{"compound": "In2Ga2STe3", "space_group": "P3m1, no. 156", "method": "r2SCAN+D3(BJ)", "energy of formation [eV per atom]": -0.5}